{"formula": "bare Cu(111) versus α-cristobalite SiO2(101) with 4.9 NH2 per nm²", "case": "initial uptake of HfCl4 with no inhibitor, precursor gas at 10 Pa", "xc": "transition-state theory on optB88-vdW//r²SCAN+rVV10 (no better than guessing on published processes)", "remark": "r2SCAN+rVV10 missed its lab check on sticking probabilities; first steps on ideal surfaces, not a film's selectivity; the limits are for a further step that takes 1 s or no time; the slab has a lower form; this approach missed its lab check on selectivity; uptake on aminated cristobalite may be too high", "lower limit of log10 of the uptake rate on Cu(111) over that on aminated cristobalite (150 °C)": -8.1, "lower limit of log10 of the uptake rate on Cu(111) over that on aminated cristobalite (250 °C)": -9.6, "lower limit of log10 of the uptake rate on Cu(111) over that on aminated cristobalite (350 °C)": -8.5, "upper limit of log10 of the uptake rate on Cu(111) over that on aminated cristobalite (150 °C)": 0.0, "upper limit of log10 of the uptake rate on Cu(111) over that on aminated cristobalite (250 °C)": 1.3, "upper limit of log10 of the uptake rate on Cu(111) over that on aminated cristobalite (350 °C)": 2}